Simulation summary

With rev-vdW-DF2, we obtain for the surface reaction CH3OH_ads → CH3_ads + OH_ads over Mo(111) (remark: this method missed its lab check) an E_a from the adsorbed reactant of 0.96 eV and an E_TS − E(gas-phase reactant) of 0.06 eV.
With RPBE//rev-vdW-DF2, we obtain for the decomposition RhH* → Rh* + H* on the Si-terminated RhSi(011) slab (MnP prototype, axes b < a < c) an E_a from the adsorbed reactant of 0.56 eV.
Calculations on Al(CH3O)Cl2(a) → AlCl2(a) + CH3O(a) at the Al-terminated Al3Ta(110) surface with r2SCAN+rVV10//rev-vdW-DF2 (remark: the same calculation in rev-vdW-DF2 missed its lab check) yield an E_a from the adsorbed reactant of 1.04 eV and an E_TS − E(gas-phase reactant) of -1.98 eV.
With r2SCAN+rVV10//rev-vdW-DF2, we obtain for decomposition of adsorbed Al(C2H5)Cl2 to adsorbed AlCl2 and adsorbed C2H5 on Al/Ir-terminated IrAl(110) (remark: the same calculation in rev-vdW-DF2 missed its lab check; an earlier saddle may be higher) an E_a from the adsorbed reactant of 0.13 eV and an E_TS − E(gas-phase reactant) of -2.14 eV.